wurtzite GaN in P6$_3$mc, complex formed by an interstitial F atom and substitutional B on the Ga site, charge 0, C1 but nearly Cs symmetry, local vibrational mode: the 4th highest of 7 | r²SCAN (remark: may lie within the host's longitudinal optical band) | isotopic shift Δν in the harmonic approximation (¹⁰B relative to ¹¹B at the B atom of the defect): 15.5 cm-1
crystalline SrF$_2$ in Fm-3m, etch reaction SrF2(s) + 2 PEt3(g) → SrF2(PEt3)2(g) | HSE06-D3(BJ)//r²SCAN+rVV10 (remark: only r2SCAN+rVV10 has a lab check's verdict) | net reaction energy per atom removed: 2.92 eV
zinc blende AlN with Zn on 12.5% of the cation sites and Ge on 12.5% of the cation sites, stress-free, one quasi-random Al36Zn6Ge6N48 cell | r²SCAN+rVV10 | ECN of N: 3.9 | mean N bond length: 1.896 Å
2L GaSe in the parallel AbbA BccB structure, strain: -4% biaxial, stacking order: bottom → top, anions: uppercase | r²SCAN+rVV10 (remark: not checked against measurements) | d$_{int}$ (distance between the layers' facing atomic planes): 3.370 Å | potential step (top vacuum minus bottom vacuum): -15.4 mV | in-plane rigid-layer mode frequency: 11.9 cm-1 | interlayer breathing mode frequency in the rigid-layer approximation: 23.8 cm-1 | site-averaged interlayer electrostatic potential difference φ$_{upper}$ − φ$_{lower}$: -15.6 mV | electron transfer from the bottom layer to the top layer: 0.48 ×10¹² cm⁻²
Σ = 9 (114)[1-10] symmetrical tilt boundary in fcc Cu, normal tensile loading at 0 K, zero lateral strain, bicrystal of 54 sites, 2.5 Å minimum width, 12 Å GB spacing, cutoff 450 eV | GGA-PBEsol (remark: not checked against measurements; a lower structure of the boundary may exist; the cell's two boundaries interact) | last normal stress before it first gives way: 10.1 GPa
clean Ta(110), ordered monolayer of the sulfonic acid C12H26O3S (R-SO3H → RSO3* + ½ H2, R = dodecyl), coverage 5.21 molecules nm⁻², 2 per surface cell | rev-vdW-DF2 | N$_{gauche}$ in the tails: 0 per cell | average number of molecule–surface bonds: 3 per molecule | average adsorbate–substrate bond length d(O–Ta): 2.29 Å
VN in P-6m2, Zn on N's site | RPBE on r²SCAN geometries (remark: not checked against measurements; a structure wasn't relaxed in its final electronic state) | dissolution energy of Zn with bulk Zn and N$_2$ as reference states: 8.47 eV
zinc-blende ZnS, substitutional Te on the S site | r²SCAN | unpaired electron number in the q = +1 state: 1 | unpaired electron number in the q = 0 state: 0.0
cubic C in Fd-3m, substitutional Zn atom, in the q = -2 charge state | r²SCAN + T-matrix (remark: not checked against measurements) | lowest resonant phonon-scattering frequency, sharp or broad, from the scattering phase shifts: 8.1 THz
amorphous indium-gallium oxide (1:5 In:Ga), O atom (neighbours Ga at 1.86 Å (which has 4 O), Ga at 1.93 Å (5 O), In at 2.06 Å (5 O); 3.76 Å from the defect) at an O vacancy (charge 0; the missing O was bonded to 3 Ga; nearest metals Ga at 1.5 Å, Ga at 1.6 Å, Ga at 2.3 Å, In at 3.5 Å and Ga at 3.7 Å) | r²SCAN with a full core hole (remark: such values missed their lab check; a learned potential made the glass) | O K-edge XAS onset shift vs. the same atom in the defect-free structure: -0.28 eV | O K-edge XAS centroid shift vs. the same atom in the defect-free structure: 0.11 eV
the reaction HCOOH* → CHOH* + O* on Ir(211) precovered with 1.6 acac per nm², 1.82 nm² cell, acac: acetylacetonate | rev-vdW-DF2 (remark: this method missed its lab check on clean surfaces' barriers; the layer has a lower arrangement that the search missed; counts from the reactant's rearranged layer; the top may be too high, as its layer is in a higher form than the reactant's; the search may have missed a lower arrangement of the layer; the clean surface's cell may differ in width) | difference in gas-referenced transition-state energy between the covered and clean surfaces (covered − clean): 0.19 eV
α-cristobalite SiO2(101) with 4.9 single silanols per nm², band of the O-H stretch of hydrogen-bonded OH bonded to Si (one mode per cell) at the reacting site before the step Al-O-H* + Hf(NMe2)4 → Al-O-Hf(NMe2)3* + HNMe2 (earlier: AlMe3 monomer binds at O-H and loses Me as CH4, then H2O replaces the grafted group's Me with OH, releasing CH4 (twice)), 1.6 nm² cell | GGA-PBEsol (remark: not checked against measurements; rough, from few k-points) | infrared band strength per cell, summed over the two in-plane axes: 1900 km/mol